Simulation summary

1. elemental silicon-I, substitutional Ni dopant, charge -2, spin 1, about C3v symmetry, nucleus: Si with 1 Ni at 2.26 Å and 3 Si at 2.33 to 2.34 Å, 2.26 Å from the atom with the most spin: HSE06 (remark: rough, as it's sensitive to the k-mesh; the isotropic part lacks core polarization) ²⁹Si HFC Axx (principal value of smallest magnitude) 14.9 MHz, intermediate-magnitude principal value of the ²⁹Si hyperfine tensor 16.1 MHz, largest-magnitude principal component of A(²⁹Si) 16.1 MHz
2. zircon-type hafnium(IV) silicate, vacancy–vacancy complex (V_{O}–V_{Si}), charge -1, spin 1/2, about C1 symmetry, nucleus: Si with 4 O at 1.62 to 1.63 Å, 3.74 Å from the atom with the most spin: HSE06 (remark: this charge is never the stable one; the isotropic part lacks core polarization) ²⁹Si HFC Axx (principal value of smallest magnitude) -22.5 MHz, intermediate-magnitude principal value of the ²⁹Si hyperfine tensor -22.7 MHz, largest-magnitude principal component of A(²⁹Si) -31.0 MHz